DFT results

| formula | symmetry | functional | average volume per atom [Å³ per atom] |
|---|---|---|---|
| Ir$_3$Cu$_5$ | P4mm, No. 99 | r2SCAN | 12.7 |